Computed values

When an oxygen vacancy in hafnium(IV) silicate (#141) (charge -3, spin 1/2, about Cs symmetry, nucleus: O with 1 Si at 1.62 Å and 2 Hf at 2.16 to 2.17 Å, 3.69 Å from the atom with the most spin, mean of 2 alike) is calculated with PBEsol on HSE06 geometries (remark: the state is in doubt), the isotropic hyperfine interaction with the oxygen-17 nucleus is -17.0 MHz, the ¹⁷O anisotropic HFCC A_aniso (A∥ = A_iso + 2A_aniso) is -2.49 MHz, the ¹⁷O NQCC is -2.47 MHz and the ∫(ρ↑ − ρ↓) dV over the atom's Voronoi cell is 0.041 electrons.